Computed values

Task: estimate the PBE+U result for Fe6OF11 (#38).
Answer: lattice constant a 3.238 Å, lattice constant b 20.52 Å and lattice constant c 6.775 Å

Q: What does DFT-HSE06 give for SnAs4Se7 (#164) (uniaxial [11-20] strain of +2.4%, laterally clamped)?
A: The calculated smallest direct gap is 0.593 eV.

Q: What does PET-OMat-S (machine-learned potential) give for the Zr-Mg-Ga compound ZrMg2Ga (#139) (remark: without LO-TO splitting)?
A: The highest zone-center phonon frequency is 298 cm⁻¹.

Q: What does rev-vdW-DF2 give for Xe (#194) (under 2 GPa)?
A: The volume is 46 Å³ per atom.

Task: estimate the WC result for the Nb-Co-Ti compound NbCo4Ti5 (#123).
Answer: net magnetic moment 0.3 μB per atom

Q: What does PBEsol+D3(BJ) give for LiCd2GaS4 (lithium cadmium gallium sulfide) (#82) ((001) in-plane biaxial strain of +1.5%)?
A: The hole mass (harmonic mean over directions) is 0.528 m_e.

Task: estimate the rev-vdW-DF2 result for Pt2Ta2SSe7 (#156).
Answer: volume 22 Å³ per atom

Task: estimate the DFT-HSE06 result for Pb2MnNSb (#123) (remark: not the ground state).
Answer: net magnetic moment 0.9 μB per atom

Task: estimate the DFT-PBEsol result for Ni3FeS4 (nickel iron sulfide) (#121).
Answer: density 4.937 g/cm³, mean distance to the nearest neighbour 2.120 Å, lattice constant a 4.934 Å, lattice constant c 9.950 Å and mean distance from the Ni site to its 4 nearest neighbours 2.158 Å

Task: estimate the DFT-PBEsol result for MgCdTe2 (Cm) (Cm order with 54% unlike pairs).
Answer: calculated band gap 1.4 eV

Task: estimate the DFT-HSE06 result for TiVCr2N4 (titanium vanadium chromium nitride) (#47) (under 6 GPa) (remark: doubtful).
Answer: net magnetic moment 0.5 μB per atom

Q: What does rev-vdW-DF2 give for As2NbTe3 (P-3m1)?
A: The formation energy is 0.1 eV per atom.

Task: estimate the DFT-HSE06 result for Mg2Sc2Pd3Pt9 (Cm) (Cm order with 33% unlike pairs) (remark: doubtful: it includes the strain energy of another functional's geometry).
Answer: formation energy -0.9 eV per atom

Q: What does DFT-r2SCAN give for La2Hf2O7 (lanthanum hafnium oxide) (#4) (in the La2Ti2O7 lattice)?
A: The static dielectric constant is 22.
When La2Hf2O7 (phase not stated) is measured, the static permittivity is 22 (298 K, 25 nm epitaxial film on Si(001), high frequency, approximate, C-V accumulation capacitance).

Q: What does DFT-HSE06 give for tetragonal YNbO4 (under biaxial strain of +2% in the (001) plane, other dimensions fixed)?
A: The onset of strong absorption (10 per μm) is 5.741 eV, the reflectance at 589 nm is 12.51 %, the refractive index at 589 nm is 2.094, the extinction coefficient at 589 nm is 0.000, the refractive index at 193 nm is 2.872 and the extinction coefficient at 193 nm is 0.863.

Task: estimate the DFT-HSE06 result for Sr3TiFe2O9 (P4/mmm).
Answer: net magnetic moment 0.5 μB per atom

Q: What does DFT-r2SCAN give for the U-Pt-Al compound UPt2Al3 (#191) (remark: not the ground state; doubtful; without LO-TO splitting)?
A: The highest zone-center phonon frequency is 462 cm⁻¹.

Q: What does MACE-MPA-0 (machine-learned potential) give for CsHgAs3O6 (R3)?
A: The lowest optical phonon at the zone centre (negative if imaginary) is 50.14 cm⁻¹.

Task: estimate the DFT-r2SCAN result for the Sc-Pd-Pt-Ga compound Sc4PdPt2Ga (#166) (-1.5% uniaxial deformation along [0001]).
Answer: density of states within about 0.2 eV of the Fermi level 0.521 states/eV per atom, energy relative to the unstrained cell 2.055 meV/atom and uniaxial stress, positive in tension -2.381 GPa

Task: estimate the TPSSh result for PbGe2SeTe2 (#71).
Answer: calculated band gap 0.8 eV

Q: What does HSE06+D3(BJ) give for SnPt3Se8 (tin platinum selenide) (#164)?
A: The calculated band gap is 0.0 eV.

Task: estimate the SevenNet-0 (machine-learned potential) result for YGaCO (R-3m).
Answer: lowest optical phonon at the zone centre (negative if imaginary) 78.59 cm⁻¹

Task: estimate the DFT-PBEsol result for Cr2OTeCl2 (#59) (under 1 GPa).
Answer: net magnetic moment 1.1 μB per atom

Q: What does DFT-PBEsol give for K3AsP2 (#15) (remark: doubtful)?
A: The mean electronic relative permittivity is 7.544 and the long-wavelength refractive index (mean over directions) is 2.747.

Q: What does MS2 give for YTiNO2 (I212121)?
A: The mean electron effective mass is 0.79 electron masses.

Task: estimate the r2SCAN+D3(BJ) result for ordered In0.25Ga0.75S (#160) (under 8 GPa).
Answer: change in volume -13.26 %

Q: What does rev-vdW-DF2 give for PbSnO3 (Fd-3m)?
A: The density of states within about 0.4 eV of the Fermi level is 0.756 states/eV per atom.

Task: estimate the DFT (LDA) result for ordered Mg0.5Hg0.5S (#156) (under 2 GPa).
Answer: volume 23 Å³ per atom

Task: estimate the MACE-MPA-0 (machine-learned potential) result for Ba5As2OSe (#123).
Answer: formation energy -1.6 eV per atom

Task: estimate the DFT-PBE result for YMnB4 (yttrium manganese boride) (#55).
Answer: largest spin moment on one atom 0.980 μB

Task: estimate the DFT-r2SCAN result for the Mn-Ru-Ga compound MnRu2Ga (#166) ((10-10) in-plane biaxial strain of -0.75%).
Answer: density of states within about 0.4 eV of the Fermi level 0.512 states/eV per atom, largest spin moment on one atom 3.040 μB, energy relative to the unstrained cell 2.176 meV/atom and mean in-plane stress, positive in tension -3.626 GPa

Q: What does DFT-PBEsol give for the U-Pb compound UPb3 (#123)?
A: The lattice constant a is 4.741 Å, the lattice constant c is 4.728 Å, the density is 13.43 g/cm³ and the mean distance to the nearest neighbour is 3.348 Å.
When UPb3 (L12, Pm-3m) is measured, the density is 12.93 g/cm³ (X-ray density, X-ray powder diffraction).